At the r2SCAN and r2SCAN+rVV10 level, W3MoSe2S6 (P-6m2, #187) (remark: signs depend on the cell's orientation) shows an electro-optic tensor element r22 of -0.17 pm/V.
At the r²SCAN level, Zn2GaPN4 (I-4, #82) (at 600 K) shows a median mean free path of heat-carrying phonons of 110 nm, a median velocity of the phonons responsible for heat conduction of 4.2 km s⁻¹ and a τ_median of heat-conducting phonons of 24 ps.
According to r2SCAN+rVV10, Gd3Au3Sb4 (I-43d) has an atomic volume of 24 Å^3/atom.
At the r²SCAN level, Y3Bi5O12 (I-43m, #217) (remark: signs depend on the cell's orientation) shows a r41 (electronic contribution) of -0.65 pm/V.
At the HSE level, LaHBr2 (P63/mmc) shows an electronic part of the relative permittivity (εel) of 3.97, a refractive index n of 1.99, a birefringence of 0.218, a reflectance in the transparent region below the gap of 0.110 and an electronic polarisability of 12.0 Å³ per formula unit.
At the r²SCAN level, Mg2O(SO4) (C2/m, #12) (remark: has imaginary modes) shows a minimum phonon frequency (negative if imaginary) of -83 cm^-1, an ω_max of 1313 cm^-1 and a highest LO phonon frequency at Γ of 1311 cm^-1.
At the PBEsol + spin-orbit coupling level, Y3Au2 (P4/mbm, #127) shows a Drude plasma frequency of 1.6 eV, a r.m.s. band velocity at the Fermi level of 0.17 ×10⁶ m/s, a total DOS at the Fermi level (both spins) of 0.83 per eV per atom, a λep of 0.44, a transport electron-phonon coupling constant of 0.46 and a λtr-weighted median phonon energy of 9.1 meV.
According to r²SCAN, AgMgIrF6 (P-31c, #163) (at 300 K) has an a-axis lattice thermal conductivity of 2.4 W m-1 K-1, a κ_lat (b axis) of 2.4 W m-1 K-1 and a lattice part of the thermal conductivity along c of 0.95 W m-1 K-1.